Calculated properties

Within optB88-vdW//rev-vdW-DF2, AlH(CH3) adsorbed on Al-terminated γ-TiAl(110) precovered with 17.5 Al per nm² (slab cell with a surface area of 1.37 nm²) (remark: the same calculation in rev-vdW-DF2 missed its lab check on clean surfaces) is found to have a formation energy (against Al(s) and CH4(g)) of 0.09 eV and a change in adsorption energy from the clean surface (positive if weaker) of 0.49 eV.

The reaction H* + H* → H2(g) (recombinative desorption) at two top atoms that face each other across a trough (Al-H and As-H) on otherwise clean AlAs(110) (1.36 nm² cell) was studied in r²SCAN+rVV10, where its change in the cell's outward dipole (at the transition state, from the surface before the step) equals 0.06 e Å and its change in the cell's outward dipole (after the step, with any gaseous product gone, from the surface before the step) equals 0.04 e Å.

A Ga atom (neighbours O at 1.85, 1.86 and 1.91 Å; H at 1.54 Å; nearest metal Zn at 3.04 Å; 1.54 Å from the defect) at interstitial H (charge -1; as H on metal; nearest metals Ga at 1.5 Å, Zn at 2.2 Å, Ga at 2.7 Å, Ga at 3.2 Å and Zn at 3.7 Å) in non-crystalline Ga-Zn oxide of metal composition Ga:Zn = 2:1 was studied in DFT-r2SCAN (remark: not checked against measurements; a learned potential made the glass; usually not the lowest form at this charge; without the cell's charged background, about 0.2 eV higher per unit of positive charge; with the core hole its sign may differ), where its initial-state Ga 1s binding-energy shift (relative to its element's mean in the defect-free film) equals 0.35 eV and its initial-state Ga 1s binding-energy shift (relative to the same atom without the defect) equals -0.05 eV.

An In atom (bonded to 5 O at 2.11 to 2.20 Å) in a-In–Ga–Zn–O with cation ratio In:Ga:Zn = 2:1:2 (non-defective cell, melt-quench realization 5) was studied in r²SCAN with semicore states (remark: such values missed their lab check, which had only other elements; a learned potential made the glass; the sign means little, as η is near 1), where its quadrupole coupling C_Q of ¹¹⁵In equals 223 MHz.